DFT-LDA run on rhombohedral PbBr2 (R-3m, no. 166), 2D slab, 1 ML finished: conduction band minimum below the vacuum level = 4.63 eV